First-principles data

We ran RPBE on r2SCAN+rVV10 geometries on an MFM capacitor at V = 0 (film: Pca21 Hf$_{0.5}$Zr$_{0.5}$O$_{2}$ (001), both electrodes: Mo (110)) (8 cation planes thick, ordered alloy, bcc Mo strained to fit the film, abrupt single-domain model, polarization counted from cubic fluorite, with 1/6 O removed for each outermost cation at its top interface) (remark: not checked against measurements; such voltages were far off in lab checks, mostly with the wrong sign) and found that its built-in potential V$_{bi}$ (n-type Schottky barrier at the top electrode minus that at the bottom, at D = 0) is 0.08 V.
We ran r2SCAN+rVV10 on a shorted capacitor of polar (Pca21) Hf0.5Zr0.5O2 (001) between Ta-ended TaN(111) electrodes (8 cation planes thick, ordered alloy, rock-salt TaN strained to fit the film, abrupt single-domain model, polarization counted from cubic fluorite, with 1/2 O added and 1/2 H added for each outermost cation at its top interface) (remark: not checked against measurements; an electrode reconstructed; such voltages were far off in lab checks, mostly with the wrong sign) and found that its built-in potential V$_{bi}$ (n-type Schottky barrier at the top electrode minus that at the bottom, at D = 0) is -0.49 V.
We ran LDA on r2SCAN+rVV10 geometries on a ferroelectric Pca2_1 Hf$_{0.5}$Zr$_{0.5}$O$_{2}$(001) film sandwiched between N-terminated TiN(111) electrodes under short-circuit conditions (8 cation planes thick, ordered alloy, rock-salt TiN strained to fit the film, abrupt single-domain model, polarization counted from cubic fluorite, with 1/2 O added for each outermost cation at its top interface) (remark: not checked against measurements; an electrode reconstructed; such voltages were far off in lab checks, mostly with the wrong sign) and found that its built-in potential V$_{bi}$ (n-type Schottky barrier at the top electrode minus that at the bottom, at D = 0) is -0.34 V.
When a shorted wurtzite-Al$_{0.67}$Sc$_{0.33}$N (0001) capacitor with Pt(111) as the lower and Pd(111) as the upper electrode (8 cation planes thick, ordered alloy with zigzag chains of the rarer cation, fcc Pt and fcc Pd strained to fit the film, abrupt single-domain model) is calculated with RPBE on r2SCAN+rVV10 geometries (remark: not checked against measurements; such voltages were far off in lab checks, mostly with the wrong sign), the built-in potential V$_{bi}$ (n-type Schottky barrier at the top electrode minus that at the bottom, at D = 0) is -0.05 V.
We ran TASK on r2SCAN+rVV10 geometries on an MFM capacitor at V = 0 (film: Pca21 Hf$_{0.5}$Zr$_{0.5}$O$_{2}$ (111), both electrodes: Ru (0001)) (6 cation planes thick, ordered alloy, hcp Ru strained to fit the film, abrupt single-domain model, polarization counted from cubic fluorite, with W in place of the metal of the electrode's first plane at its top interface) (remark: not checked against measurements; such voltages were far off in lab checks, mostly with the wrong sign) and found that its built-in potential V$_{bi}$ (n-type Schottky barrier at the top electrode minus that at the bottom, at D = 0) is -0.57 V.
When a Pca2_1 Hf$_{0.5}$Zr$_{0.5}$O$_{2}$(001) ferroelectric capacitor with RuAl(110) top and bottom electrodes in short circuit (8 cation planes thick, ordered alloy, CsCl-type RuAl strained to fit the film, abrupt single-domain model, polarization counted from cubic fluorite, with 1/2 O removed and 1/2 N added for each outermost cation at its top interface) is calculated with LDA on r2SCAN+rVV10 geometries (remark: not checked against measurements; such voltages were far off in lab checks, mostly with the wrong sign), the built-in potential V$_{bi}$ (n-type Schottky barrier at the top electrode minus that at the bottom, at D = 0) is 0.01 V.
When an MFM capacitor at V = 0 (film: Pca21 HfO$_{2}$ (001), both electrodes: W (110)) (8 cation planes thick, bcc W strained to fit the film, abrupt single-domain model, polarization counted from cubic fluorite, with 1/2 H added for each outermost cation at its top interface) is calculated with TASK on r2SCAN+rVV10 geometries (remark: not checked against measurements; such voltages were far off in lab checks, mostly with the wrong sign), the built-in potential V$_{bi}$ (n-type Schottky barrier at the top electrode minus that at the bottom, at D = 0) is 0.01 V.
When a shorted metal/ferroelectric/metal capacitor with a tetragonal PbTiO$_{3}$ (001) film (space group P4mm) between a SrO-ended SrRuO$_{3}$(001) bottom contact and a Pd(001) top contact (17 cation planes thick, ending in TiO2, cubic perovskite SrRuO3 and fcc Pd strained to fit the film, abrupt single-domain model) is calculated with PBEsol on r2SCAN+rVV10 geometries (remark: not checked against measurements; sensitive to spin; a band edge is near the Fermi level in r2SCAN+rVV10, so carriers may spill into the film; carriers spilled into the film in r2SCAN+rVV10, so barriers and fields reflect a pinned band edge, not the interface; such voltages were far off in lab checks, mostly with the wrong sign), the built-in potential V$_{bi}$ (n-type Schottky barrier at the top electrode minus that at the bottom, at D = 0) is -0.30 V.